## ScY₄S₄(110) surface in I4/m, #87, 11.9 Å thick
PBEsol results
N(E) within ~0.2 eV of E_F: 0.666 states/eV per atom

## Y2TeSe in P63/mmc, (11-20) surface, 8.2 Å film
r2SCAN results
N(E) within ~0.2 eV of E_F: 0.651 states/eV per atom

## CuAg₄(001) surface in Cmcm, #63, 6.0 Å thick
HSE06 results
remark: doubtful: the k-mesh, or the interpolation on it, may be too coarse
N(E) within ~0.2 eV of E_F: 0.309 states/eV per atom

## Sn₆InCu₃Au₂(101̄0) surface in P3̄m1, #164, 7.4 Å thick
HSE12 results
remark: doubtful
N(E) within ~0.2 eV of E_F: 0.271 states/eV per atom

## MgYPd in Pnma, (001) surface, 8.6 Å film
PBEsol results
N(E) within ~0.2 eV of E_F: 0.851 states/eV per atom

## CuPt₃Mn(001) surface in Cmcm, #63, 3.9 Å thick
HSE06 results
remark: not the ground state
N(E) within ~0.2 eV of E_F: 0.425 states/eV per atom
spin polarization around the Fermi energy: -6.62 %
largest atomic spin magnetic moment: 4.527 μB

## MgPd2Sb in Fm-3m, (110) surface, 11.4 Å film
r2SCAN+SOC results
N(E) within ~0.2 eV of E_F: 0.362 states/eV per atom

## Nb3Cr in Fm-3m, (110) surface, 4.5 Å film
PBEsol results
N(E) within ~0.2 eV of E_F: 1.517 states/eV per atom

## Zn₂Lu in Imma, #74
HSE06 results
N(E) within ~0.2 eV of E_F: 0.382 states/eV per atom

## Zn₂AuLa₃, (110)-oriented film, t ≈ 8 Å, outermost Au atoms replaced with Hg
mBEEF results
N(E) within ~0.2 eV of E_F: 0.983 states/eV per atom

## Zr₃O(112̄0) surface in P6₃22, #182, 11.2 Å thick
PBEsol results
N(E) within ~0.2 eV of E_F: 0.880 states/eV per atom

## NiCoAs(101̄0) surface in P6̄2m, #189, 10.4 Å thick
r2SCAN results
N(E) within ~0.2 eV of E_F: 0.889 states/eV per atom

## GaAu₂Zr(110) surface in Fm3̄m, #225, 9.3 Å thick
PBEsol results
N(E) within ~0.2 eV of E_F: 0.676 states/eV per atom

## Al₂CuNi₂(112̄0) surface in P3m1, #156, 7.9 Å thick
HSE06 results
N(E) within ~0.2 eV of E_F: 0.363 states/eV per atom

## NbYSi(100) surface in P4/nmm, #129, 9.9 Å thick
r2SCAN results
N(E) within ~0.2 eV of E_F: 0.963 states/eV per atom

## Y₂CaTe₃(112̄0) surface in P3̄m1, #164, 10.9 Å thick
PBEsol results
N(E) within ~0.2 eV of E_F: 0.557 states/eV per atom

## CuAuSrGe₂(100) surface in I4̄m2, #119, 8.7 Å thick
LDA results
remark: doubtful
N(E) within ~0.2 eV of E_F: 0.429 states/eV per atom

## HfZrSn in P-62m, (10-10) surface, 13.3 Å film
TM results
N(E) within ~0.2 eV of E_F: 0.899 states/eV per atom

## Ni₃Pt₂Co(101̄0) surface in P3̄m1, #164, 6.8 Å thick
HSE06 results
N(E) within ~0.2 eV of E_F: 0.287 states/eV per atom
spin polarization around the Fermi energy: -10.74 %

## SnPdAg₂(112̄0) surface in P6̄m2, #187, 7.5 Å thick
HLE17 results
remark: doubtful
N(E) within ~0.2 eV of E_F: 0.443 states/eV per atom

## HfWSi, (100) film, about 10 Å thick
r2SCAN results
N(E) within ~0.2 eV of E_F: 0.554 states/eV per atom

## Pd6Al5 in Immm, (001) surface, 19.3 Å film
PBEsol results
N(E) within ~0.2 eV of E_F: 0.389 states/eV per atom

## CaLaSi2 in Cmcm, (001) surface, 13.1 Å film
PBEsol results
N(E) within ~0.2 eV of E_F: 0.482 states/eV per atom

## PtRb₄As₂(112̄0) surface in R3̄m, #166, 11.6 Å thick
PBEsol results
N(E) within ~0.2 eV of E_F: 0.961 states/eV per atom